At the PBEsol+DMFT level, ZnIrNb (Cmcm) shows a maximum long-time d-shell magnetic moment in the paramagnetic phase of 0.102 μ_B, a max. instantaneous d moment of 1.717 μ_B and a quasiparticle mass renormalization of 1.065.
According to DFT-HSE06, GaZn3Ca (I4mm) has a density of states within about 0.2 eV of the Fermi energy of 0.322 states/eV per atom.
According to vdW-DF-C09, Mg2Cs2PSb (P4mm) has an average volume per atom of 31 Å³ per atom.
At the DFT-r2SCAN level, Ta5TiC3 (R3) shows a lattice parameter a of 5.366 Å, a c-axis length of 14.81 Å, a ρ of 13.34 g cm⁻³ and a nearest-neighbor distance averaged over all atoms of 2.173 Å.
At the RS-DDH level, AlScN2 (C2/m) (+1.5% biaxial strain in the (100) plane) shows a computed band gap E_g of 1.9 eV.
According to rev-vdW-DF2, HfZr2 (P6/mmm) (-1.5% biaxial strain in the (0001) plane) has a density of states within about 0.2 eV of the Fermi energy of 0.718 states/eV per atom, an average electron speed at the Fermi level of 4.157 10⁵ m/s, a strain energy of 7.548 meV per atom and an average in-plane stress (tensile positive) of -3.780 GPa.
At the DFT (LDA) level, AlIn2P2As (I-4m2) ((001) biaxial strain, ε = +0.8%) shows a strain energy of 0.937 meV per atom and an average in-plane stress (tensile positive) of 0.765 GPa.
According to DFT-HSE06, NaAuC2 (P4/mmm) (remark: doubtful: two programs disagree under PBEsol) has an Au-site bond length averaged over the 2 nearest neighbours of 1.989 Å.
According to TM, ZnPtTi4 (Cmmm) has a computed band gap E_g of 0.0 eV.
At the DFT-HSE06 level, ZnCu2Cl4 (P-42m) shows a ρ of 3.490 g cm⁻³, a nearest-neighbor distance averaged over all atoms of 2.313 Å, a lattice parameter a of 5.480 Å, a c-axis length of 5.296 Å and a Cl-site bond length averaged over the 3 nearest neighbours of 2.337 Å.
At the DFT-HSE06 level, Lu2AsBi (R-3m) (on the lattice of La2AsBi) shows a density of states within about 0.2 eV of the Fermi energy of 0.067 states/eV per atom.
According to GW (G₀W₀@r2SCAN), Ca2Ba2SiGeSe8 (Pm) (with the lattice vectors of Ba2Ca2SiGeS8) has a computed E_g (direct) of 3.147 eV.